DFT results

Compound  Case  Theory  Result
intermediate formed during V–O scission of the V2O5 model cluster VO(OH)2-OVO(OH)2 by aqueous HF  3 further explicit waters, etchant at 1 mol/L, a path on which the metal first binds the new group; at this point: with the bond whole and a new group other than water on the metal  ωB97M-V/SMD//B3LYP-D4  V-O Wiberg bond order (bond to the leaving group) 0.72; intrinsic atomic orbital charge on the central V 1.49 e; intrinsic atomic orbital charge on the leaving O -0.76 e; V-F Wiberg bond order (new bond) 0.66
transition state 1 of the VO(OH)2-OVO(OH)2 + HF2⁻ reaction in water (V–O scission, cluster model of V2O5)  3 further explicit waters, etchant at 1 mol/L, a path on which the metal first binds the new group; at this point: V-F forms and H transfer  ωB97M-V/SMD//B3LYP-D4  V-O Wiberg bond order (bond to the leaving group) 0.86; intrinsic atomic orbital charge on the central V 1.49 e; intrinsic atomic orbital charge on the leaving O -0.79 e; V-F Wiberg bond order (forming bond) 0.19
intermediate formed during V–O scission of the V2O5 model cluster VO(OH)2-OVO(OH)2 by aqueous HCl  3 further explicit waters, etchant at 1 mol/L, its parts already together, a path on which the metal first binds the new group; at this point: with the bond whole and a new group other than water on the metal  ωB97M-V/SMD//B3LYP-D4  V-O Wiberg bond order (bond to the leaving group) 0.57; intrinsic atomic orbital charge on the central V 1.34 e; intrinsic atomic orbital charge on the leaving O -0.78 e; V-Cl Wiberg bond order (new bond) 0.73